Computed values

Task: estimate the r²SCAN result for Ti8GaC4 [I4/m].
Answer: elastic constant C11 208 GPa, elastic constant C12 150 GPa, elastic constant C13 79.3 GPa, elastic constant C33 346 GPa, elastic constant C44 108 GPa and elastic constant C66 98.0 GPa

Q: What does r2SCAN+rVV10 give for Mg2EuSb2 [P-3m1, no. 164]?
A: The elastic constant C11 is 87.8 GPa, the elastic constant C12 is 27.6 GPa, the elastic constant C13 is 23.1 GPa, the elastic constant C33 is 72.9 GPa, the elastic constant C44 is 34.7 GPa and the elastic constant C14 is 7.1 GPa.